Calculated properties

Calculations on the reaction Co(iPr-amd)* → Co* + iPr-amd* on Al/Co-terminated CoAl(110) (iPr-amd: N,N'-diisopropylacetamidinate) with rev-vdW-DF2 yield a Co-N distance in the transition state (breaking bond) of 2.45 Å, a magnitude of the transition state's imaginary frequency (rigid slab) of 48 cm-1, a net Bader charge on the adsorbate in the transition state of -0.93 e and a zero-point correction to the forward barrier of 0.01 eV.

Calculations on the reaction Co(tmeda)Cl* → CoCl* + tmeda* on Co/Si-terminated CoSi(100) precovered with 15.4 Si per nm² (1.56 nm² cell, tmeda: tetramethylethylenediamine) with rev-vdW-DF2 (remark: the saddle has no imaginary mode on a rigid slab; the surface itself rearranges; the layer is metastable; a lower path, on which other bonds change too, may exist; DFT didn't follow the whole path; the saddle is mainly another motion than the bond's breaking) yield a Co-N distance in the transition state (breaking bond) of 3.32 Å, a net Bader charge on the adsorbate in the transition state of -0.95 e and a zero-point correction to the forward barrier of -0.08 eV.

With rev-vdW-DF2, we obtain for the reaction Co(tmeda)* → Co* + tmeda* on Si-terminated CoSi2(111) (tmeda: tetramethylethylenediamine) a Co-N distance in the transition state (breaking bond) of 2.97 Å, a magnitude of the transition state's imaginary frequency (rigid slab) of 60 cm-1, a net Bader charge on the adsorbate in the transition state of -0.22 e and a zero-point correction to the forward barrier of -0.03 eV.